Calculated properties

At the HSE06 on r2SCAN geometries level, an In atom (neighbours O at 2.10, 2.11, 2.14, 2.21 and 2.38 Å; nearest metal Zn at 2.75 Å; 5.88 Å from the defect) at an O vacancy holding one H (charge 0; as H on metal; the missing O was bonded to 2 In and 1 Ga; nearest metals Ga at 1.6 Å, In at 2.3 Å, In at 3.2 Å, Ga at 3.3 Å and In at 3.6 Å) in amorphous InGaZnO4 of low density (4.75 g/cm³) (remark: a learned potential made the glass; this form is never the stable one in HSE06) shows a spin-up minus spin-down s-electron count in the atomic PAW sphere of 0.004 electrons, an atomic p spin population (PAW sphere) of 0.003 electrons and a spin-up minus spin-down d occupation in the atom's PAW sphere of 0.001 electrons.